Computed values

crystal; system; functional; remark; result
(0001)-oriented β-Si3N4 covered by OH and NH species at respective areal densities of 6.0 and 6.0 per nm²; etch step (*N)2(*NH)Si(OH) + HF(g) → (*N)(*NH)SiF(OH) + *NH (HF breaking the Si-N back bond (to *N)), 1.50 nm² supercell; rev-vdW-DF2//r2SCAN+rVV10; "not checked against measurements; the surface is metastable, as it has a lower form"; "energy change on adsorption of the intact reactant (negative if bound) -0.48 eV; product energy minus the sum of the isolated reactant energies 0.07 eV; energy of reaction from isolated reactants to product at the most favorable site sampled -0.19 eV"
otherwise Cl-terminated Si(001)-(2×1); reaction BCl3(g) → BCl2* + Cl* (dissociative adsorption) at the two atoms of one dimer (bare Si and bare Si), 2.36 nm² surface cell; HSE06-D3(BJ)//r2SCAN+rVV10; not checked against measurements; "energy change on reactant adsorption (adsorbed minus separated) -0.41 eV; E_rxn of the product vs. separated reactants -2.35 eV"
F/α-cristobalite SiO2(101) at a coverage of 4.9 nm⁻²; "etch step (*O)2SiF2 + CF4(g) → (*O)SiF3 + *OCF3 (CF4 breaking the Si-O back bond; once the site has reacted with 1 HF), 1.63 nm² supercell"; HSE06-D3(BJ)//r2SCAN+rVV10 with a CCSD(T) cluster correction; not checked against measurements; "energy change on adsorption of the intact reactant (negative if bound) -0.16 eV; product energy minus the sum of the isolated reactant energies 0.64 eV"
clean Si(001)-2x1; reaction NH3(g) → NH2* + H* (dissociative adsorption) at neighbouring atoms of two dimers in one row (bare Ge and bare Ge), surface cell area 2.36 nm²; RPBE//r2SCAN+rVV10; "not checked against measurements; the adsorbed state is at another site"; energy of adsorption before reaction, with negative values for bound states -1.09 eV
α-Al2O3(0001), hydroxylated, 15.3 bridging OH groups/nm²; "reaction Ru(dmbd)(CO)3 → Ru(dmbd)(CO)2* + CO (neutral ligand's displacement; dmbd = 2,3-dimethylbutadiene), surface cell area 1.37 nm²"; HSE06-D3(BJ)//r2SCAN+rVV10; not checked against measurements; "energy of adsorption before reaction, with negative values for bound states -0.72 eV; energy of reaction between isolated reactants and isolated products 0.52 eV; energy of the separated products relative to the separated reactants, at the best site found 0.39 eV; energy of reaction from isolated reactants to adsorbed products, before any product desorbs 0.26 eV; E_des (product) 0.25 eV"
otherwise H-terminated 4H-SiC(0001); "reaction N2(g) → N2* (addition to dangling bonds; one N atom bonds to each site) at two neighbouring top atoms (bare Si and bare Si), surface cell area 0.98 nm²"; rev-vdW-DF2//r2SCAN+rVV10; "not checked against measurements; its electronic state is in doubt"; "energy of adsorption before reaction, with negative values for bound states -0.09 eV; reaction energy with the separated reactants as the zero of energy, to the product -0.80 eV"
monoclinic HfO2(-111) ALD starting surface with 2.3 terminal hydroxyls and 2.3 bridging hydroxyls (OH) per nm²; "reaction O-HfBr3* + H2O → O-HfBr2(OH)* + HBr (co-reactant's ligand exchange; following O-H* + HfBr4 → O-HfBr3* + HBr; the grafted Hf is bonded to two O and one OH of the surface), surface cell area 1.31 nm²"; ωB97M-V//r2SCAN+rVV10; not checked against measurements; energy of adsorption before reaction, with negative values for bound states -1.68 eV
H/GaN(000-1); reaction GaCH3(g) + H* → GaH(CH3)* (insertion in a surface bond) at a surface N atom, θ(H) = 3/4, in-plane cell area 1.05 nm²; RPBE//r2SCAN+rVV10; not checked against measurements; "energy of adsorption before reaction, with negative values for bound states -0.47 eV; reaction energy with the separated reactants as the zero of energy, to the product -0.57 eV"
ZrF4(100) in the β phase; "ligand transfer F* + AlCl(CH3)2 → CH3* + AlFCl(CH3), which hands CH3 to a top Zr atom (originally bonded to 6 F; already with 2 CH3 in place of as many F), surface unit cell of 1.54 nm²"; r2SCAN+rVV10; not checked against measurements; "energy of adsorption before the reaction step (negative if bound) -1.60 eV; energy of reaction from the isolated reactants to the adsorbed products, without desorption 0.44 eV; energy of the separated products relative to the separated reactants, in the most stable surface configuration found 1.11 eV"
θ-TaN(0001), with a full layer of NH in the places of the next N; reaction N-H* + HfCl4 → N-HfCl3* + HCl (first ligand exchange), 0.89 nm² cell; r2SCAN+rVV10; "not checked against measurements; its electronic state is in doubt"; "energy of adsorption before reaction, with negative values for bound states -1.57 eV; energy of reaction from isolated reactants to adsorbed products, before any product desorbs -1.66 eV; E_des (product) 0.47 eV"
bare monoclinic WO3(001); etch step COF2(g) → COF (on 1 O) + F (on 1 W) (COF2 breaking its C-F bond), 1.08 nm² cell; RPBE//r2SCAN+rVV10; not checked against measurements; "energy of adsorption before the reaction step (negative if bound) 0.15 eV; reaction energy with the separated reactants as the zero of energy 1.24 eV"
fluorinated wurtzite ZnO(10-10), with 11.9 F per nm²; ligand transfer F* + SiBr4 → Br* + SiFBr3, which hands Br to a top Zn atom (originally bonded to 4 F and 1 O), 1.34 nm² cell; RPBE//r2SCAN+rVV10; "not checked against measurements; the surface is metastable, as it has a lower form"; "energy of adsorption before the reaction step (negative if bound) 0.46 eV; E_rxn, isolated reactants to isolated products -1.01 eV; energy of reaction from the isolated reactants to the adsorbed products, without desorption -0.55 eV; reaction energy of the product desorption step -0.46 eV"
α-MoO3 (010), clean surface; ligand transfer O* + SOCl2 → O-SOCl* + Cl*, which hands Cl to a top Mo atom (originally bonded to 6 O), surface unit cell of 1.29 nm²; ωB97M-V//r2SCAN+rVV10; "not checked against measurements; the slab may be too thin"; "energy of adsorption before the reaction step (negative if bound) -0.29 eV; reaction energy with the separated reactants as the zero of energy 1.57 eV"
otherwise H-covered Si(001)-2×1; "reaction B2H6(g) → BH3* + BH3(g) (dissociative adsorption; one BH3 stays on the Si atom) at the two atoms of one dimer (bare Si and bare P), 2.36 nm² cell"; RPBE//r2SCAN+rVV10; not checked against measurements; "energy of adsorption before reaction, with negative values for bound states 0.17 eV; energy of reaction between isolated reactants and isolated products 1.25 eV; energy of the separated products relative to the separated reactants, at the best site found 0.98 eV"
AlN(10-10), with one NH2 on each top Al and one H on each top N; "reaction N-AlCl2* + H → N-AlCl* + HCl (ligand's removal by a hydrogen atom; following N-H* + AlCl3 → N-AlCl2* + HCl; the grafted Al is bonded to one N and two NH2 of the surface), 0.93 nm² cell"; RPBE//r2SCAN+rVV10; not checked against measurements; "energy of adsorption before reaction, with negative values for bound states 0.13 eV; energy of reaction between isolated reactants and isolated products 0.30 eV; energy of reaction from isolated reactants to adsorbed products, before any product desorbs 0.32 eV; E_des (product) -0.02 eV"
Cl-covered Ge(111); reaction GeH2(g) + Cl* → GeH2Cl* (insertion in a surface bond) at a surface Ge atom, surface cell area 1.25 nm²; HSE06-D3(BJ)//r2SCAN+rVV10; "not checked against measurements; other bonds change too"; "energy of adsorption before reaction, with negative values for bound states -0.97 eV; reaction energy with the separated reactants as the zero of energy, to the product -2.39 eV"
hydroxylated monoclinic ZrO2(001) with 7.5×10¹⁴ cm⁻² bridging OH groups; reaction O-H* + AlEt3 → O-AlEt2* + C2H6 (first ligand exchange), surface cell area 1.07 nm²; rev-vdW-DF2//r2SCAN+rVV10; not checked against measurements; "energy of adsorption before reaction, with negative values for bound states -1.54 eV; energy of reaction between isolated reactants and isolated products -2.27 eV; energy of the separated products relative to the separated reactants, at the best site found -3.11 eV; energy of reaction from isolated reactants to adsorbed products, before any product desorbs -2.55 eV; E_des (product) 0.28 eV"
clean β2(2×4) reconstruction of GaAs(001); reaction PH3(g) → PH2* + H* (dissociative adsorption) at the two atoms of one dimer (bare As and bare As), outermost-layer dimer, 2.55 nm² slab cell; r2SCAN+rVV10; not checked against measurements; "energy of adsorption before reaction, with negative values for bound states -0.81 eV; reaction energy with the separated reactants as the zero of energy, to the product 0.23 eV"
clean Si(001)-(2×1) with one subsurface Ga atom just below the reaction site; reaction AsH3(g) → AsH2* + H* (dissociative adsorption) at the two atoms of one dimer (bare Si and bare Si), surface cell area 2.36 nm²; RPBE//r2SCAN+rVV10; "not checked against measurements; the adsorbed state is at another site"; energy of adsorption before reaction, with negative values for bound states -0.41 eV
bare Ir(111); reaction AlMe2(OiPr) → AlMe(OiPr)* + Me* (dissociative adsorption), 1.02 nm² cell; RPBE//r2SCAN+rVV10; not checked against measurements; "energy of adsorption before reaction, with negative values for bound states -0.63 eV; reaction energy with the separated reactants as the zero of energy, to the product -0.53 eV; reaction energy for the lowest-energy site found, from separated reactants to product -0.92 eV"